We ran LDA on perovskite SrZrO3 with 2 La for Sr and 1 Sr vacancy in 8 formula units (lowest arrangement found, stress-free, space group Pm, pseudocubic axes a ≤ b ≤ c) (remark: the same calculation in r2SCAN+rVV10 missed its lab check; the cell is polar, so this may be a frozen ferroelectric's response) and found that its soft-mode wavenumber along a is 233 cm-1, its frequency of the b-polarised soft phonon is 87 cm-1, its soft phonon frequency for polarization along c is 231 cm-1, its soft-mode share of the a-axis lattice permittivity is 0.10, its soft-mode fraction of the ionic dielectric constant along b is 0.11 and its fraction of the c-axis ionic permittivity due to the soft mode is 0.10.

We ran LDA on rock-salt CaO with 1 Be for Ca in 16 formula units (stress-free, space group R3m, pseudocubic axes a ≤ b ≤ c) (remark: the same calculation in r2SCAN+rVV10 missed its lab check) and found that its soft-mode wavenumber along a is 277 cm-1, its frequency of the b-polarised soft phonon is 277 cm-1, its soft phonon frequency for polarization along c is 277 cm-1, its soft-mode share of the a-axis lattice permittivity is 0.18, its soft-mode fraction of the ionic dielectric constant along b is 0.18 and its fraction of the c-axis ionic permittivity due to the soft mode is 0.18.

When a (111) SrTiO3/BaZrO3 perovskite SL (repeated bilayers of 2 and 2 cation planes, free of stress, P1 symmetry, pseudocubic axes a, b, c from shortest to longest) is calculated with r²SCAN+rVV10 (remark: this method missed its lab check; functionals disagree on how polar it is; the cell is polar, so this may be a frozen ferroelectric's response; omits the quantum motion that keeps real SrTiO3 non-polar), the soft-mode wavenumber along a is 51 cm-1, the frequency of the b-polarised soft phonon is 51 cm-1, the soft phonon frequency for polarization along c is 51 cm-1, the soft-mode share of the a-axis lattice permittivity is 0.17, the soft-mode fraction of the ionic dielectric constant along b is 0.23 and the fraction of the c-axis ionic permittivity due to the soft mode is 0.73.

We ran PBEsol on perovskite-type PbTiO3 ((111) film at +2% biaxial strain, space group Cm, pseudocubic axes a ≤ b ≤ c) (remark: the same calculation in r2SCAN+rVV10 missed its lab check; the cell is polar, so this may be a frozen ferroelectric's response; r2SCAN+rVV10 missed a lab check of how strain shifts anatase's soft mode) and found that its soft-mode wavenumber along a is 56 cm-1, its frequency of the b-polarised soft phonon is 56 cm-1, its soft phonon frequency for polarization along c is 79 cm-1, its soft-mode share of the a-axis lattice permittivity is 0.58, its soft-mode fraction of the ionic dielectric constant along b is 0.58 and its fraction of the c-axis ionic permittivity due to the soft mode is 0.51.

We ran LDA on rutile TiO2 with 1 Zn for Ti and 2 Sb for Ti in 16 formula units (lowest arrangement found, stress-free, space group Fmm2, the ideal rutile cell's axes a ≤ b) (remark: the same calculation in r2SCAN+rVV10 missed its lab check; the rutile cell can't hold a distortion that may lower it; functionals disagree on whether it's polar; undoped rutile TiO2 comes out much too soft) and found that its soft-mode wavenumber along a is 29 cm-1, its frequency of the b-polarised soft phonon is 29 cm-1, its soft phonon frequency for polarization along c is 47 cm-1, its soft-mode share of the a-axis lattice permittivity is 0.60, its soft-mode fraction of the ionic dielectric constant along b is 0.60 and its fraction of the c-axis ionic permittivity due to the soft mode is 0.73.

When the layered Ruddlesden-Popper perovskite Sr5Ti4O13 ((001) film clamped to the lattice of LaNiO3, space group Ccce, the ideal Ruddlesden-Popper cell's axes a ≤ b) is calculated with r²SCAN+rVV10 (remark: this method missed its lab check; r2SCAN+rVV10 missed a lab check of how strain shifts anatase's soft mode), the soft-mode wavenumber along a is 139 cm-1, the frequency of the b-polarised soft phonon is 139 cm-1, the soft phonon frequency for polarization along c is 145 cm-1, the soft-mode share of the a-axis lattice permittivity is 0.17, the soft-mode fraction of the ionic dielectric constant along b is 0.17 and the fraction of the c-axis ionic permittivity due to the soft mode is 0.11.

When perovskite BaZrO3 with 2 Y for Zr and 1 O vacancy in 8 formula units (lowest arrangement found, stress-free, space group Pmm2, pseudocubic axes a ≤ b ≤ c) is calculated with LDA (remark: the same calculation in r2SCAN+rVV10 missed its lab check; the cell is polar, so this may be a frozen ferroelectric's response), the soft-mode wavenumber along a is 95 cm-1, the frequency of the b-polarised soft phonon is 118 cm-1, the soft phonon frequency for polarization along c is 139 cm-1, the soft-mode share of the a-axis lattice permittivity is 0.16, the soft-mode fraction of the ionic dielectric constant along b is 0.26 and the fraction of the c-axis ionic permittivity due to the soft mode is 0.18.

We ran PBEsol on perovskite BaTiO3 with 1 Sc for Ti and 1 interstitial H in 8 formula units (lowest arrangement found, stress-free, space group P1, pseudocubic axes a ≤ b ≤ c) (remark: the same calculation in r2SCAN+rVV10 missed its lab check; the cell is polar, so this may be a frozen ferroelectric's response) and found that its soft-mode wavenumber along a is 119 cm-1, its frequency of the b-polarised soft phonon is 144 cm-1, its soft phonon frequency for polarization along c is 159 cm-1, its soft-mode share of the a-axis lattice permittivity is 0.18, its soft-mode fraction of the ionic dielectric constant along b is 0.14 and its fraction of the c-axis ionic permittivity due to the soft mode is 0.21.